Calculated properties

Task: estimate the r2SCAN+rVV10 with HSE06 band edges result for Au(111) on YAlO3(100).
Answer: n-SBH 3.95 eV

Task: estimate the r2SCAN+rVV10 with HSE06 band edges result for Ni(001) on B2O3(01−11) (trigonal boria structure).
Answer: n-SBH 3.36 eV

Q: What does r2SCAN+rVV10 with HSE06 band edges give for Ta2GaC(0001) (P63/mmc)/Ag2BaS2(10-11) (P-3m1) (remark: this method failed a lab check: a barrier's change between two metals on one substrate)?
A: The n-SBH is 0.0188 eV and the p-SBH is 1.97 eV.

Task: estimate the r2SCAN+rVV10 with HSE06 band edges result for W(111) (Im-3m)/ThO2(111) (Fm-3m) (remark: this method failed a lab check: a barrier's change between two metals on one substrate).
Answer: n-SBH 1.54 eV and p-SBH 4.49 eV

Q: What does r2SCAN+rVV10 with HSE06 band edges give for Al(111) (Fm-3m)/SrSb2O6(10-11) (P-31m) (remark: this method failed a lab check: a barrier's change between two metals on one substrate)?
A: The n-SBH is 0.454 eV and the p-SBH is 4.40 eV.

Task: estimate the r2SCAN+rVV10 with HSE06 band edges result for Al(100) (Fm-3m)/NaCl(100) (Fm-3m) (remark: this method failed a lab check: a barrier's change between two metals on one substrate).
Answer: n-SBH 2.70 eV and p-SBH 3.98 eV

When Ni on HfO2 is measured, the Schottky barrier for electrons is 3.4 eV (ALD film on (100) Si, internal photoemission).
Q: What does r2SCAN+rVV10 with HSE06 band edges give for Ni(111) on polar orthorhombic hafnia-type HfO2(110)?
A: The n-SBH is 2.86 eV.

Task: estimate the r2SCAN+rVV10 with HSE06 band edges result for CoPt(100) (P4/mmm)/C(100) (Fd-3m) (remark: this method failed a lab check: a barrier's change between two metals on one substrate).
Answer: n-SBH 4.45 eV and p-SBH 0.852 eV

Q: What does r2SCAN+rVV10 with HSE06 band edges give for Ag(100) (Fm-3m)/HfO2(11-1) (P21/c) (remark: this method failed a lab check: a barrier's change between two metals on one substrate)?
A: The n-SBH is 1.63 eV and the p-SBH is 4.03 eV.

Q: What does r2SCAN+rVV10 with HSE06 band edges give for P63/mmc Ti2AlC(0001) on F-43m ScAuSn(110) (remark: this method failed a lab check: a barrier's change between two metals on one substrate)?
A: The n-SBH is 0.241 eV and the p-SBH is -0.0860 eV.

Task: estimate the r2SCAN+rVV10 with HSE06 band edges result for CoSi2(111) (Fm-3m)/Zn2SnO4(001) (Imma) [spinel (100)] (remark: this method failed a lab check: a barrier's change between two metals on one substrate).
Answer: n-SBH 0.0320 eV and p-SBH 2.78 eV

Q: What does r2SCAN+rVV10 with HSE06 band edges give for Fe(110) (Im-3m)/MgAl2O4(110) (Fd-3m) (remark: this method failed a lab check: a barrier's change between two metals on one substrate)?
A: The n-SBH is 3.02 eV and the p-SBH is 4.25 eV.

Task: estimate the r2SCAN+rVV10 with HSE06 band edges result for NbIr3(110) (Pm-3m)/BeTe(110) (F-43m) (remark: this method failed a lab check: a barrier's change between two metals on one substrate).
Answer: n-SBH 0.837 eV and p-SBH 1.55 eV

Q: What does r2SCAN+rVV10 with HSE06 band edges give for P6/mmm TaB2(10-11) on P63mc CdSe(10-10), fit 3 (remark: this method failed a lab check: a barrier's change between two metals on one substrate)?
A: The n-SBH is -0.0593 eV and the p-SBH is 1.52 eV.

Task: estimate the r2SCAN+rVV10 with HSE06 band edges result for TaN(10-10) (P-62m)/BaZnO2(0001) (P3121) (remark: this method failed a lab check: a barrier's change between two metals on one substrate).
Answer: n-SBH 0.545 eV and p-SBH 3.44 eV

In the lab, Cu on ZrO2 shows a Schottky barrier for electrons of 3.25 eV (ALD film on (100) Si, internal photoemission).
Task: estimate the r2SCAN+rVV10 with HSE06 band edges result for Fm-3m Cu(100) on Pca21 ZrO2(100) (remark: this method failed a lab check: a barrier's change between two metals on one substrate).
Answer: n-SBH 1.34 eV and p-SBH 4.16 eV

Task: estimate the r2SCAN+rVV10 with HSE06 band edges result for TiN(100) (Fm-3m)/SiO2(001) (I-42d) (remark: this method failed a lab check: a barrier's change between two metals on one substrate).
Answer: n-SBH 3.46 eV and p-SBH 4.37 eV

Task: estimate the r2SCAN+rVV10 with HSE06 band edges result for 1L-MoSe2 in contact with NbC(100) (remark: this method failed a lab check: a barrier's change between two contacts, against spectra).
Answer: n-SBH 0.307 eV and p-SBH 1.50 eV

Task: estimate the r2SCAN+rVV10 with HSE06 band edges result for TiN(100) (Fm-3m)/Ca2Ge(100) (Pnma) (remark: this method failed a lab check: a barrier's change between two metals on one substrate).
Answer: n-SBH 0.736 eV and p-SBH -0.0412 eV

Q: What does r2SCAN+rVV10 with HSE06 band edges give for Fm-3m Pt(100) on P4/nmm PrSF(001), fit 2 (remark: this method failed a lab check: a barrier's change between two metals on one substrate; 4f levels left out)?
A: The n-SBH is 0.0851 eV and the p-SBH is 1.99 eV.

Q: What does r2SCAN+rVV10 with HSE06 band edges give for TiN(100) (Fm-3m)/PbBr2(100) (Pnma) (remark: this method failed a lab check: a barrier's change between two metals on one substrate)?
A: The n-SBH is 0.503 eV and the p-SBH is 3.01 eV.

Q: What does r2SCAN with HSE06 band edges give for Y3Ge5 deposited on InGaAs2(001) (remark: this method failed a lab check: a barrier's change between two contacts on one III–V crystal; this method failed a lab check: a barrier's change between two nitrides or other such compounds on Si or Ge)?
A: The n-SBH is -0.475 eV and the p-SBH is 0.994 eV.

Q: What does r2SCAN+rVV10 with HSE06 band edges give for Na(110) (Im-3m)/ScVO4(100) (I41/amd) (remark: this method failed a lab check: a barrier's change between two metals on one substrate)?
A: The n-SBH is 0.238 eV and the p-SBH is 3.90 eV.

Task: estimate the r2SCAN with HSE06 band edges result for HfB2 deposited on CdSe(10-10) (remark: this method failed a lab check: a barrier's change between two contacts on one III–V crystal; this method failed a lab check: a barrier's change between two nitrides or other such compounds on Si or Ge).
Answer: n-SBH -0.267 eV and p-SBH 1.68 eV